Simulation summary

## W2MoS4Se2, sheet, +2% biaxial strain in its plane
PBEsol results
calculated band gap: 1.43 eV